{"formula": "PSn3Zr5", "sg": "P63/mcm", "case": "Sb replacing Sn (Sb_Sn), site fraction 1/12", "xc": "HSE06", "electronic density of states near the Fermi level (within about 0.4 eV) [states/eV per atom]": 0.382}
{"formula": "ordered W0.6Mo0.4Si2", "sg": "I4/mmm", "case": "As replacing Si (As_Si) (site 3 of 5), 10% As doping", "xc": "PBEsol", "electronic density of states near the Fermi level (within about 0.4 eV) [states/eV per atom]": 0.200}
{"formula": "MoTaW6", "sg": "P4/mmm", "xc": "HISS", "electronic density of states near the Fermi level (within about 0.4 eV) [states/eV per atom]": 0.262}
{"formula": "Cr3WZr2", "sg": "R-3m", "xc": "PBEsol", "electronic density of states near the Fermi level (within about 0.4 eV) [states/eV per atom]": 0.772}